formula, system, method, remark, initial-state ΔBE(In 1s) vs. the In mean in the defect-free film [eV], "ΔEB(In 1s, initial state) with respect to the same site in the defect-free cell [eV]"
amorphous 3:2:1 indium-gallium-zinc oxide, "In atom (bonded to 5 O; to 6 O without the defect; 2.26 Å from the defect) at an O vacancy (charge 0; the missing O was bonded to 4 In; nearest metals In at 1.7 Å, In at 2.1 Å, In at 2.1 Å, In at 2.3 Å and Ga at 3.3 Å)", r2SCAN, not checked against measurements; a learned potential made the glass; with the core hole its sign may differ, 0.51, 0.41
non-crystalline In-Ga oxide of metal composition In:Ga = 2:1, "In atom (bonded to 5 O; to 6 O without the defect; 3.33 Å from the defect) at an O vacancy (charge +2; the missing O was bonded to 3 In; nearest metals In at 1.8 Å, In at 2.1 Å, In at 2.5 Å, In at 3.3 Å and Ga at 3.3 Å)", r2SCAN, "not checked against measurements; a learned potential made the glass; includes a lasting rearrangement of the glass; without the cell's charged background, about 0.2 eV higher per unit of positive charge; with the core hole its sign may differ", 0.23, 0.03
non-crystalline In-Zn oxide of metal composition In:Zn = 1:3, "In atom (bonded to 5 O; 3.56 Å from the defect) at an O vacancy holding one H (charge -1; as H on metal; the missing O was bonded to 1 In and 3 Zn; nearest metals Zn at 1.3 Å, In at 2.0 Å, Zn at 2.1 Å, Zn at 2.3 Å and Zn at 3.1 Å)", r2SCAN, "not checked against measurements; a learned potential made the glass; it may ionize in a larger cell; metals trap two of the electrons, and in HSE06 such forms are almost never as stable as charge +1; without the cell's charged background, about 0.2 eV higher per unit of positive charge; with the core hole its sign may differ", -0.04, 0.07
amorphous 4:1:1 indium-gallium-zinc oxide, "In atom (neighbours O at 2.07, 2.11, 2.18 and 2.21 Å; H at 1.98 Å; nearest metal In at 3.26 Å; 1.98 Å from the defect) at an O vacancy holding one H (charge -1; as H on metal; the missing O was bonded to 4 In; nearest metals In at 1.8 Å, In at 2.1 Å, In at 2.5 Å, In at 2.5 Å and Ga at 3.4 Å)", r2SCAN, "not checked against measurements; a learned potential made the glass; it may ionize in a larger cell; metals trap two of the electrons, and in HSE06 such forms are almost never as stable as charge +1; without the cell's charged background, about 0.2 eV higher per unit of positive charge; with the core hole its sign may differ", 0.47, 0.22